Calculated properties

SnVO4 (Cmmm), start: r²SCAN by spin-polarised G0W0 from r2SCAN → energy separation from the CBM up to the lowest empty d state in one-shot GW on r2SCAN 0.00 eV
Ruddlesden-Popper Sr3Fe2O6, start: r²SCAN by spin-polarised G0W0 from r2SCAN → energy separation from the CBM up to the lowest empty d state in one-shot GW on r2SCAN 0.00 eV
ZnVAs2S6 (C2), start: r²SCAN by spin-polarised G0W0 from r2SCAN → energy separation from the CBM up to the lowest empty d state in one-shot GW on r2SCAN 1.58 eV
CoGa2O4 (Fd-3m), start: r²SCAN by spin-polarised G0W0 from r2SCAN → energy separation from the CBM up to the lowest empty d state in one-shot GW on r2SCAN 1.42 eV